rhombohedral AlCrF6 (R-3), (11-20) slab, slab thickness = 5.0 Å by DFT-LDA (remark: doubtful: it includes the strain energy of another functional's geometry) → specific surface energy 1.12 J/m^2
GaPdMg, (10-10)-cut slab, approximately 8 Å thick, indexed in the unit cell of the ordered structure by HSE → work function 4.22 eV
trigonal TiSi3TaC5 (P3m1), Zr-for-Ta substitution, site fraction 1/4 by r²SCAN → unit-cell edge length a 3.197 Å, c lattice constant 13.30 Å, average distance from the dopant site to its 4 nearest neighbors 2.135 Å, per-atom volume change ΔV/V0 0.853 %
orthorhombic ZnMg5GeO8 (Immm) by MACE-MPA-0 (machine-learned potential) → average volume per atom 10.3 Å³ per atom